DFT results

- orthorhombic calcium silver oxide (CaAgO2) [Cmme], (010) face, terminated by CaO over AgO: r2SCAN electron work function 3.33 eV